First-principles data

Zr6AlGa2N3 [C2/m]; r²SCAN+D3(BJ); average volume per atom: 16.0 Å³/atom